Crystal, Case, Theory, Remark, Result
α-cristobalite SiO2(101) surface with a single-silanol density of 4.9 nm⁻², "reaction O-VOCl2* + H2O → O-VCl2(OH)2* (addition across a double bond; following O-H* + VOCl3 → O-VOCl2* + HCl; the grafted V is bonded to one O of the surface), 1.63 nm² slab cell", transition-state theory on r²SCAN+rVV10, not checked against measurements, "log10 k (s⁻¹) for barrier crossing from the adsorbed state, 300 °C 3.0; log10 k (s⁻¹) for barrier crossing from the adsorbed state, 400 °C 4.2"
β-Si3N4(0001) with respective NH2 and NH surface densities of 6.0 and 6.0 nm⁻², "reaction N-H* + W(NtBu)2(NMe2)2 → N-W(NtBu)(NHtBu)(NMe2)2* (addition across a double bond), periodic cell with a 1.50 nm² cross section", transition-state theory on HSE06-D3(BJ)//r²SCAN+rVV10, not checked against measurements, "log10 k for the surface reaction of the adsorbed reactant (k in s⁻¹, 100 °C) -12.1; log10 k for the surface reaction of the adsorbed reactant (k in s⁻¹, 200 °C) -6.8; log10 k for the surface reaction of the adsorbed reactant (k in s⁻¹, 300 °C) -3.4; log10 k for the surface reaction of the adsorbed reactant (k in s⁻¹, 400 °C) -1.0"